{"compound": "Sc₄CS", "space_group": "Imma, orthorhombic", "method": "r²SCAN", "volume-normalized absorption cross section of a small nanosphere in water (400–700 nm) [μm²/μm³]": 22, "volume-normalized absorption cross section of a small nanosphere in water (700–1350 nm) [μm²/μm³]": 8.2}
{"compound": "RhScSi₂", "space_group": "Pnma, orthorhombic", "method": "r²SCAN", "volume-normalized absorption cross section of a small nanosphere in water (400–700 nm) [μm²/μm³]": 9.2, "volume-normalized absorption cross section of a small nanosphere in water (700–1350 nm) [μm²/μm³]": 3.7}
{"compound": "VZnAl2", "space_group": "I-4m2", "method": "r²SCAN", "volume-normalized absorption cross section of a small nanosphere in water (400–700 nm) [μm²/μm³]": 9.8, "volume-normalized absorption cross section of a small nanosphere in water (700–1350 nm) [μm²/μm³]": 5.4}
{"compound": "Ga₃ZnCa₂", "space_group": "Fmmm, orthorhombic", "method": "r²SCAN", "volume-normalized absorption cross section of a small nanosphere in water (400–700 nm) [μm²/μm³]": 25, "volume-normalized absorption cross section of a small nanosphere in water (700–1350 nm) [μm²/μm³]": 3.6}
{"compound": "Au₃Pt₂Pd₂", "space_group": "C2/m, monoclinic", "method": "r²SCAN", "volume-normalized absorption cross section of a small nanosphere in water (400–700 nm) [μm²/μm³]": 18, "volume-normalized absorption cross section of a small nanosphere in water (700–1350 nm) [μm²/μm³]": 3.5}
{"compound": "RhBaGe₂", "space_group": "Cmcm, orthorhombic", "method": "r²SCAN", "volume-normalized absorption cross section of a small nanosphere in water (400–700 nm) [μm²/μm³]": 23, "volume-normalized absorption cross section of a small nanosphere in water (700–1350 nm) [μm²/μm³]": 7.5}
{"compound": "Bi₂SnIn₃Ca₃", "space_group": "P-62m, hexagonal", "method": "r2SCAN+rVV10", "volume-normalized absorption cross section of a small nanosphere in water (400–700 nm) [μm²/μm³]": 14, "volume-normalized absorption cross section of a small nanosphere in water (700–1350 nm) [μm²/μm³]": 6.8}
{"compound": "AlGa₄Zn₂", "space_group": "R-3m, rhombohedral", "method": "r²SCAN", "volume-normalized absorption cross section of a small nanosphere in water (400–700 nm) [μm²/μm³]": 2.5, "volume-normalized absorption cross section of a small nanosphere in water (700–1350 nm) [μm²/μm³]": 0.63}
{"compound": "Co2AsTe2", "space_group": "P63/mmc", "method": "r2SCAN+rVV10", "volume-normalized absorption cross section of a small nanosphere in water (400–700 nm) [μm²/μm³]": 15, "volume-normalized absorption cross section of a small nanosphere in water (700–1350 nm) [μm²/μm³]": 4.7}
{"compound": "Pt₄IrNi₄", "space_group": "I4/mmm, tetragonal", "method": "r²SCAN", "volume-normalized absorption cross section of a small nanosphere in water (400–700 nm) [μm²/μm³]": 12, "volume-normalized absorption cross section of a small nanosphere in water (700–1350 nm) [μm²/μm³]": 2.8}
{"compound": "AlAg₆Mg₁₂", "space_group": "R-3, rhombohedral", "method": "r²SCAN", "volume-normalized absorption cross section of a small nanosphere in water (400–700 nm) [μm²/μm³]": 9.0, "volume-normalized absorption cross section of a small nanosphere in water (700–1350 nm) [μm²/μm³]": 2.1}
{"compound": "Sn₅Ag₄Ba₂", "space_group": "Immm, orthorhombic", "method": "r²SCAN", "volume-normalized absorption cross section of a small nanosphere in water (400–700 nm) [μm²/μm³]": 18, "volume-normalized absorption cross section of a small nanosphere in water (700–1350 nm) [μm²/μm³]": 5.1}
{"compound": "In₃Cu₇Y₂", "space_group": "P2/m, monoclinic", "method": "r²SCAN", "volume-normalized absorption cross section of a small nanosphere in water (400–700 nm) [μm²/μm³]": 23, "volume-normalized absorption cross section of a small nanosphere in water (700–1350 nm) [μm²/μm³]": 5.2}
{"compound": "V₂Ta₃B₆", "space_group": "Cmmm, orthorhombic", "method": "r²SCAN", "volume-normalized absorption cross section of a small nanosphere in water (400–700 nm) [μm²/μm³]": 14, "volume-normalized absorption cross section of a small nanosphere in water (700–1350 nm) [μm²/μm³]": 5.3}
{"compound": "SrAu4Al4", "space_group": "I4/m", "method": "r²SCAN", "volume-normalized absorption cross section of a small nanosphere in water (400–700 nm) [μm²/μm³]": 12, "volume-normalized absorption cross section of a small nanosphere in water (700–1350 nm) [μm²/μm³]": 4.2}
{"compound": "AuCu₂Y₂", "space_group": "P4/mbm, tetragonal", "method": "r²SCAN", "volume-normalized absorption cross section of a small nanosphere in water (400–700 nm) [μm²/μm³]": 28, "volume-normalized absorption cross section of a small nanosphere in water (700–1350 nm) [μm²/μm³]": 6.0}
{"compound": "ordered Ta₀.₅Nb₂.₅Pt", "space_group": "P-4m2, tetragonal", "method": "r²SCAN", "volume-normalized absorption cross section of a small nanosphere in water (400–700 nm) [μm²/μm³]": 9.4, "volume-normalized absorption cross section of a small nanosphere in water (700–1350 nm) [μm²/μm³]": 3.0}
{"compound": "PtNi₃Ca₂P₄", "space_group": "P-4m2, tetragonal", "method": "r²SCAN", "volume-normalized absorption cross section of a small nanosphere in water (400–700 nm) [μm²/μm³]": 24, "volume-normalized absorption cross section of a small nanosphere in water (700–1350 nm) [μm²/μm³]": 6.0}
{"compound": "Au₃AgZr₄", "space_group": "P4mm, tetragonal", "method": "r²SCAN", "volume-normalized absorption cross section of a small nanosphere in water (400–700 nm) [μm²/μm³]": 12, "volume-normalized absorption cross section of a small nanosphere in water (700–1350 nm) [μm²/μm³]": 4.7}
{"compound": "Sr2Zn2Bi3", "space_group": "Cmcm", "method": "r2SCAN+rVV10", "volume-normalized absorption cross section of a small nanosphere in water (400–700 nm) [μm²/μm³]": 13, "volume-normalized absorption cross section of a small nanosphere in water (700–1350 nm) [μm²/μm³]": 6.0}
{"compound": "In₃Pt₂TiY₂", "space_group": "Amm2, orthorhombic", "method": "r²SCAN", "volume-normalized absorption cross section of a small nanosphere in water (400–700 nm) [μm²/μm³]": 15, "volume-normalized absorption cross section of a small nanosphere in water (700–1350 nm) [μm²/μm³]": 3.9}
{"compound": "Mg5HfIn6", "space_group": "Immm", "method": "r²SCAN", "volume-normalized absorption cross section of a small nanosphere in water (400–700 nm) [μm²/μm³]": 9.8, "volume-normalized absorption cross section of a small nanosphere in water (700–1350 nm) [μm²/μm³]": 3.0}
{"compound": "LaCuAu2", "space_group": "C2/c", "method": "r²SCAN", "volume-normalized absorption cross section of a small nanosphere in water (400–700 nm) [μm²/μm³]": 18, "volume-normalized absorption cross section of a small nanosphere in water (700–1350 nm) [μm²/μm³]": 6.8}
{"compound": "Au₃YLa₂", "space_group": "Cmmm, orthorhombic", "method": "r²SCAN", "volume-normalized absorption cross section of a small nanosphere in water (400–700 nm) [μm²/μm³]": 32, "volume-normalized absorption cross section of a small nanosphere in water (700–1350 nm) [μm²/μm³]": 6.5}
{"compound": "Li6Eu2P5", "space_group": "I4/mmm", "method": "r²SCAN", "volume-normalized absorption cross section of a small nanosphere in water (400–700 nm) [μm²/μm³]": 8.1, "volume-normalized absorption cross section of a small nanosphere in water (700–1350 nm) [μm²/μm³]": 6.3}
{"compound": "Mg2MnNi3", "space_group": "P63/mmc", "method": "r²SCAN", "volume-normalized absorption cross section of a small nanosphere in water (400–700 nm) [μm²/μm³]": 17, "volume-normalized absorption cross section of a small nanosphere in water (700–1350 nm) [μm²/μm³]": 4.8}
{"compound": "AgCu₄La", "space_group": "F-43m, cubic", "method": "r²SCAN", "volume-normalized absorption cross section of a small nanosphere in water (400–700 nm) [μm²/μm³]": 18, "volume-normalized absorption cross section of a small nanosphere in water (700–1350 nm) [μm²/μm³]": 7.6}
{"compound": "Bi₄Au₅Pd", "space_group": "I4, tetragonal", "method": "r²SCAN", "volume-normalized absorption cross section of a small nanosphere in water (400–700 nm) [μm²/μm³]": 14, "volume-normalized absorption cross section of a small nanosphere in water (700–1350 nm) [μm²/μm³]": 2.8}
{"compound": "Zn₈AuCa₃", "space_group": "R3m, rhombohedral", "method": "r²SCAN", "volume-normalized absorption cross section of a small nanosphere in water (400–700 nm) [μm²/μm³]": 14, "volume-normalized absorption cross section of a small nanosphere in water (700–1350 nm) [μm²/μm³]": 3.2}
{"compound": "Heusler SnCo₂Sc", "method": "r²SCAN", "volume-normalized absorption cross section of a small nanosphere in water (400–700 nm) [μm²/μm³]": 13, "volume-normalized absorption cross section of a small nanosphere in water (700–1350 nm) [μm²/μm³]": 6.3}
{"compound": "La2Ni3PdP4", "space_group": "P-4m2", "method": "r²SCAN", "volume-normalized absorption cross section of a small nanosphere in water (400–700 nm) [μm²/μm³]": 16, "volume-normalized absorption cross section of a small nanosphere in water (700–1350 nm) [μm²/μm³]": 7.1}
{"compound": "Ga₄BaGe₃", "space_group": "P4/mmm, tetragonal", "method": "r²SCAN", "volume-normalized absorption cross section of a small nanosphere in water (400–700 nm) [μm²/μm³]": 9.7, "volume-normalized absorption cross section of a small nanosphere in water (700–1350 nm) [μm²/μm³]": 3.1}